Simulation summary

formula & system & method & remark & result \\
\hline
amorphous In-Zn oxide (In:Zn = 5:1) & O atom (bonded to 3 In and 1 Zn; 3.08 Å from the defect) at an O vacancy holding two H (charge 0; as two H on metals; the missing O was bonded to 3 In; nearest metals In at 1.8 Å, In at 2.2 Å, In at 2.3 Å, In at 3.1 Å and In at 3.3 Å) & r2SCAN & such values missed their lab check; a learned potential made the glass; includes a lasting rearrangement of the glass & C_Q(¹⁷O) 1.43 MHz; EFG asymmetry parameter η 0.84 \\
amorphous In-Zn-O with In:Zn = 2:1 & O atom (bonded to 2 In and 2 Zn at 1.98 to 2.19 Å), quenched structure 8, no defects & r²SCAN with semicore states & such values missed their lab check; a learned potential made the glass & C_Q(¹⁷O) -2.30 MHz \\
amorphous Ga-Zn oxide (Ga:Zn = 5:1) & O atom (bonded to 4 Ga; 3.14 Å from the defect) at an O vacancy (charge 0; the missing O was bonded to 3 Ga; nearest metals Ga at 1.5 Å, Ga at 1.7 Å, Ga at 2.9 Å, Ga at 3.0 Å and Zn at 3.5 Å) & LAK on r²SCAN geometries & such values missed their lab check; a learned potential made the glass & C_Q(¹⁷O) 2.32 MHz \\
amorphous Ga-Zn-O with Ga:Zn = 2:1 & O atom (bonded to 2 Ga and 1 Zn; 3.57 Å from the defect) at an O vacancy holding one H (charge -1; as H on metal; the missing O was bonded to 2 Ga and 1 Zn; nearest metals Ga at 1.4 Å, Zn at 1.8 Å, Ga at 2.2 Å, Ga at 3.1 Å and Ga at 3.2 Å) & LAK on r²SCAN geometries & such values missed their lab check; a learned potential made the glass; metals trap two of the electrons; the sign means little, as η is near 1 & C_Q(¹⁷O) -3.97 MHz \\